Computed values

Formula & System & Method & Remark & Result \\
\hline
monoclinic zirconia & complex formed by a Nb-for-Zr substitution and the O vacancy, charge -2, spin 1/2, on the O site with 4 Zr at a mean 2.21 Å, about C1 symmetry, nucleus: O with 2 Zr at 2.02 to 2.04 Å and 1 Nb at 2.07 Å, 2.07 Å from the atom with the most spin & PBEsol on HSE06 geometries & - & a_iso(¹⁷O) -1.62 MHz; uniaxial hyperfine constant b of the oxygen-17 nucleus (A∥ = a + 2b) -4.81 MHz; integrated spin magnetization in the atom's Voronoi volume 0.046 electrons \\
theta-alumina & Si-for-Al substitution, charge 0, spin 1/2, on the Al site with 4 O at a mean 1.77 Å, about C1 symmetry, nucleus: O with 3 Al at 1.77 to 1.85 Å, 3.22 Å from the atom with the most spin & HSE06 & this charge is never the stable one & a_iso(¹⁷O) -45.6 MHz; uniaxial hyperfine constant b of the oxygen-17 nucleus (A∥ = a + 2b) -3.91 MHz; ¹⁷O nuclear quadrupole coupling e²Qq/h 2.88 MHz; quadrupolar asymmetry parameter ηQ 0.10; integrated spin magnetization in the atom's Voronoi volume 0.036 electrons; s-orbital spin population in the atom's PAW sphere 0.005 electrons \\